Calculated properties

[PBEsol0] SnGeSi2O8 (P1) (remark: doubtful: it includes the strain energy of another functional's geometry): formation energy referenced to the C2 phases of GeSiO₄ and SnSiO₄ = -0.671 meV per atom